DFT results

SnPb2Mg2S5 (space group #160), (11-20) surface, 7.9 Å thick / PET-OMat-S (machine-learned potential) (remark: doubtful: the cells may differ in a second way, such as a distortion that only some of them made, so their differences needn't come from the stated change) / surface energy 0.24 J/m2
SnCoMn2 (space group #216), (110) surface, 8.4 Å thick / DFT (LDA) (remark: doubtful: it includes the strain energy of another functional's geometry) / surface energy 2.48 J/m2
YTaAl (space group P4/nmm), (100) surface, 10.1 Å film / DFT-HSE06 (remark: doubtful: it includes the strain energy of another functional's geometry) / surface energy 1.75 J/m2
AlGaAu2Ba (space group #129), (100) surface, 6.9 Å thick / r2SCAN+SOC (remark: doubtful: it includes the strain energy of another functional's geometry) / surface energy 0.77 J/m2
InCsBr2 (space group #15), (001) surface, 13.3 Å thick / DFT-PBEsol / surface energy 0.06 J/m2
PdFeNb2 (space group #123), (110) surface, 4.0 Å thick / DFT-PBEsol / surface energy 2.39 J/m2
CuAuPt4 (space group #123), (110) surface, 5.9 Å thick / DFT-HSE06 (remark: doubtful: it includes the strain energy of another functional's geometry) / surface energy 1.80 J/m2
Zr3Te (space group #123), (110) surface, 5.2 Å thick / SevenNet-0 (machine-learned potential) / surface energy 0.90 J/m2
Ag5Cu2 (space group C2/m), (100) surface, 4.7 Å film / DFT-PBEsol / surface energy 1.27 J/m2
HfZrTi2As2 (space group I4mm), (100) surface, 5.6 Å film / HISS (remark: doubtful: it includes the strain energy of another functional's geometry) / surface energy 2.16 J/m2
Cr2CoSe4 (space group #12), (110) surface, 10.2 Å thick / DFT-r2SCAN / surface energy 0.75 J/m2
Cu2GeSTe2 (space group Imm2), (100) surface, 8.3 Å film / vdW-DF3-opt1 (remark: doubtful: it includes the strain energy of another functional's geometry) / surface energy 0.47 J/m2
AuPdTi (space group #107), (100) surface, 8.3 Å thick / r2SCAN+SOC / surface energy 2.25 J/m2
SnCd4Se5 (space group #139), (100) surface, 8.1 Å thick / DFT-PBEsol / surface energy 0.36 J/m2
ScRh2Si (space group I4/mmm), (100) surface, 8.2 Å film / DFT-r2SCAN / surface energy 1.64 J/m2
PdGeBi (space group #12), (100) surface, 8.8 Å thick / DFT-r2SCAN / surface energy 0.50 J/m2
Cr2MnAg2S6 (space group #12), (010) surface, 10.2 Å thick / HISS (remark: doubtful: it includes the strain energy of another functional's geometry) / surface energy 0.69 J/m2
LiC2HO2 (space group P-1), (010) surface, 4.7 Å film / DFT-r2SCAN / surface energy 0.33 J/m2
CoIr (space group #187), (11-20) surface, 4.0 Å thick / DFT-PBEsol / surface energy 3.12 J/m2
InCu2Ag2 (space group #166), (10-11) surface, 10.0 Å thick / DFT-r2SCAN / surface energy 0.53 J/m2
Ag2SrTe2 (space group #15), (001) surface, 10.1 Å thick / DFT (LDA) (remark: doubtful: it includes the strain energy of another functional's geometry) / surface energy 0.33 J/m2
Sc3SiSe2 (space group Immm), (100) surface, 7.6 Å film / PET-OMat-S (machine-learned potential) / surface energy 1.08 J/m2
Ti8C2N (space group #12), (001) surface, 9.0 Å thick / OFR2 (remark: doubtful: it includes the strain energy of another functional's geometry) / surface energy 1.98 J/m2
CuRh5Y6 (space group #65), (010) surface, 21.5 Å thick / HISS (remark: doubtful: it includes the strain energy of another functional's geometry) / surface energy 1.33 J/m2
LiYS2 (space group I41/amd), (101) surface, 9.7 Å film / r2SCAN+rVV10 / surface energy 0.69 J/m2
Bi2AgPt (space group #164), (10-10) surface, 11.5 Å thick / optB88-vdW (remark: doubtful: it includes the strain energy of another functional's geometry) / surface energy 0.69 J/m2
Al2La2Ge (space group #63), (100) surface, 4.1 Å thick / DFT-r2SCAN (remark: doubtful: the cells may differ in a second way, such as a distortion that only some of them made, so their differences needn't come from the stated change) / surface energy 1.01 J/m2
Sc2PBi (space group #166), (11-20) surface, 7.6 Å thick / PET-OMAD-S (machine-learned potential) / surface energy 1.22 J/m2
Zn5S2SeTe2 (space group #8), (010) surface, 8.1 Å thick / DFT-PBEsol / surface energy 0.35 J/m2
FeHf4 (space group #87), (100) surface, 11.5 Å thick / HISS (remark: doubtful: it includes the strain energy of another functional's geometry) / surface energy 2.25 J/m2
Ag2CaS2 (space group #164), (11-20) surface, 10.3 Å thick / PET-OMat-S (machine-learned potential) / surface energy 0.53 J/m2
PtNiO2 (space group R-3m), (11-20) surface, 4.3 Å film / PET-OMat-S (machine-learned potential) (remark: not the ground state) / surface energy 1.13 J/m2